DFT results

ordered Mg0.6Zn0.4O (#12); PW91; calculated widest gap near the Fermi level: 2.432 eV; calculated gap between filled and empty levels: 2.432 eV
TiNbRu4Al2 (R-3m), Sn substituting for Nb, 1 in 4; DFT-PBE; substitution energy: 1.13 eV